DFT results

When a substitutional osmium impurity at the aluminum site in wurtzite aluminum nitride (charge -1, spin 1, about C3v symmetry, nucleus: N with 3 Al at 1.82 to 1.85 Å and 1 Os at 2.12 Å, 2.12 Å from the atom with the most spin, mean of 3 alike) is calculated with HSE06, the ¹⁴N A-tensor eigenvalue of smallest magnitude is -0.68 MHz, the ¹⁴N principal hyperfine coupling constant (middle by magnitude) is 2.63 MHz, the largest-magnitude principal value of the ¹⁴N hyperfine tensor is 4.49 MHz and the core contribution to A_iso(¹⁴N) is -2.03 MHz. We ran HSE06 on As on N's site next to Mn on Ga's site in wurtzite GaN [P63mc] (charge -1, spin 5/2, about C3v symmetry, nucleus: N with 4 Ga at 1.96 to 1.99 Å, 2.68 Å from the atom with the most spin) and found that its ¹⁴N A-tensor eigenvalue of smallest magnitude is 4.70 MHz, its ¹⁴N principal hyperfine coupling constant (middle by magnitude) is 4.70 MHz, its largest-magnitude principal value of the ¹⁴N hyperfine tensor is 5.88 MHz and its core contribution to A_iso(¹⁴N) is -0.23 MHz. When a defect pair of a substitutional magnesium impurity at the boron site and a substitutional magnesium impurity at the boron site in c-boron nitride (charge -1, spin 1/2, about C2v symmetry, nucleus: N with 3 B at 1.51 to 1.53 Å and 1 Mg at 1.84 Å, 2.75 Å from the atom with the most spin, mean of 2 alike) is calculated with HSE06, the ¹⁴N A-tensor eigenvalue of smallest magnitude is -0.21 MHz, the ¹⁴N principal hyperfine coupling constant (middle by magnitude) is -0.26 MHz, the largest-magnitude principal value of the ¹⁴N hyperfine tensor is 16.4 MHz and the core contribution to A_iso(¹⁴N) is -5.42 MHz. We ran HSE06 on a defect pair of a nitrogen-on-oxygen antisite defect and an oxygen-on-nitrogen antisite defect in disilicon dinitride oxide [Cmc21, #36] (charge -1, spin 1/2, about C1 symmetry, nucleus: N with 2 Si at 1.61 to 1.62 Å, part of the defect, 4.41 Å from the atom with the most spin) (remark: this charge is never the stable one) and found that its ¹⁴N A-tensor eigenvalue of smallest magnitude is -0.09 MHz, its ¹⁴N principal hyperfine coupling constant (middle by magnitude) is -0.10 MHz, its largest-magnitude principal value of the ¹⁴N hyperfine tensor is 0.31 MHz and its core contribution to A_iso(¹⁴N) is -0.09 MHz. When a substitutional niobium impurity at the silicon site in beta-silicon nitride (charge 0, spin 1/2, about Cs symmetry, nucleus: N with 2 Si at 1.71 Å and 1 Nb at 2.02 Å, 2.02 Å from the atom with the most spin) is calculated with HSE06, the ¹⁴N A-tensor eigenvalue of smallest magnitude is 3.71 MHz, the ¹⁴N principal hyperfine coupling constant (middle by magnitude) is -3.83 MHz, the largest-magnitude principal value of the ¹⁴N hyperfine tensor is -4.24 MHz and the core contribution to A_iso(¹⁴N) is -2.14 MHz.